Q: What does DFT-HSE06 give for Cr on Hf's site in HfZrO4 in Pc (polar orthorhombic phase, Hf and Zr in alternate (001) planes, charge +1, spin 1/2, about C1 symmetry, nucleus: Zr with 7 O at 2.03 to 2.30 Å, 3.33 Å from the atom with the most spin) (remark: may be spin-contaminated)?
A: The net spin on the atom (in its Voronoi cell) is 0.004 electrons, the net s spin on the atom (in its PAW sphere) is 0.002 electrons, the net p spin on the atom (in its PAW sphere) is 0.001 electrons and the net d spin on the atom (in its PAW sphere) is 0.003 electrons.

Task: estimate the r2SCAN+rVV10 result for a single Ta adatom on bare CoSi2(111), ending in a Si-Co-Si trilayer (remark: this method missed its lab check on metal adatoms).
Answer: adsorption energy from the free atom (negative if bound) -8.658 eV

Task: estimate the harmonic transition-state theory on RPBE//rev-vdW-DF2 result for the reaction Ti(N(CH3)2)2Cl2* → Ti(N(CH3)2)Cl2* + N(CH3)2* on Si-terminated C54-TiSi2(111) precovered with 3.7 N(CH3)2 per nm² (1.36 nm² cell) (remark: the barrier may be too high, as the path starts above the reactants' lowest state; the layer rearranges into a higher form than its reference, and a lower one may exist; may be too fast, as any rise to the separated fragments isn't counted; the reactant is unbound in this method, so this means little).
Answer: log10 of the forward rate constant in s⁻¹ (200 °C) -42.5, log10 of the forward rate constant in s⁻¹ (300 °C) -33.5 and log10 of the forward rate constant in s⁻¹ (400 °C) -27.2

Q: What does RPBE//rev-vdW-DF2 give for Cu(cyclo[CH2CH2CHCHCH2CHCHCH])(hfac) adsorbed on Al/Cu-terminated θ-CuAl2(101) (hfac: hexafluoroacetylacetonate) (remark: the same calculation in rev-vdW-DF2 missed its lab check; a bond is so stretched that an adsorbate may be little more than its pieces)?
A: The formation energy (against Cu(s), CH4(g), H2O(g), HF(g) and H2(g)) is 21.27 eV.

Task: estimate the DFT-r2SCAN result for an O atom (bonded to 2 In and 1 Ga; 1.76 Å from the defect) at interstitial H (charge -1; as a hydroxyl; nearest metals Zn at 2.6 Å, In at 2.9 Å, In at 2.9 Å, Ga at 3.0 Å and In at 3.1 Å) in amorphous In-Ga-Zn oxide (In:Ga:Zn = 3:1:1) (remark: not checked against measurements; a learned potential made the glass; it may ionize in a larger cell; metals trap two of the electrons, and in HSE06 such forms are almost never as stable as charge +1; without the cell's charged background, about 0.2 eV higher per unit of positive charge; with the core hole its sign may differ).
Answer: initial-state O 1s binding-energy shift (relative to its element's mean in the defect-free film) 0.00 eV and initial-state O 1s binding-energy shift (relative to the same atom without the defect) 0.10 eV

Task: estimate the DFT-r2SCAN result for a vacancy–scandium defect pair (VO–ScHf) in monoclinic HfO$_2$ (O site with 3 Hf ligands, mean bond length 2.08 Å, net spin moment 1 μB when the charge is 0 and 0 μB when it is -1, metastable geometry at charge -1).
Answer: mass-weighted displacement ΔQ between the charge states (0/-1) 2.60 amu^½ Å and largest displacement of an atom between the charge states (0/-1) 0.15 Å

Task: estimate the DFT-PBEsol result for the band of the Ga-O stretch of O bonded to Ga and Mo (mixed with the skeletal bend at Mo bonded to Cl and three O; one mode per cell) at the reacting site after the step O-H* + MoO2Cl2 → O-MoO2Cl* + HCl on OH/H-terminated GaAs(110) (one OH on each surface Ga, one H on each surface As) (1.4 nm² per periodic cell) (remark: not checked against measurements; the product may have lower forms; rough, from few k-points).
Answer: infrared intensity (per cell, summed over both in-plane directions) 25 km/mol

Task: estimate the r2SCAN on HSE06 geometries result for rhodium on the gallium site (RhGa) in InGaZnO$_4$ in P2/m (Ga and Zn ordered in rows, charge -1, spin 1/2, about Cs symmetry, nucleus: Rh with 5 O at 2.07 to 2.25 Å, part of the defect and with the most spin) (remark: transition-metal guests' couplings missed their lab check; the orbital term is left out, and may be large).
Answer: isotropic ¹⁰³Rh hyperfine coupling a 17.6 MHz and axial ¹⁰³Rh hyperfine coupling b (A∥ = a + 2b) -19.8 MHz